According to HSE06+D3(BJ), monoclinic PdGeTe₄ (space group P2/m, #10) has a density of states within about 0.2 eV of the Fermi level of 0.384 states/eV per atom. At the SCAN+rVV10 level, triclinic PdSe₂Br₆ (space group P1̄, #2) (remark: doubtful) shows a hole mass (harmonic mean over directions) of 1.130 m_e. According to DFT (LDA), orthorhombic SrFeRhAs₂ (space group F222, #22) (I4̄m2 atomic arrangement) has a density of states within about 0.4 eV of the Fermi level of 0.568 states/eV per atom. At the DFT-r2SCAN level, Ta3TiW2Pt2 (space group I4mm) shows a density of states within about 0.2 eV of the Fermi level of 0.736 states/eV per atom.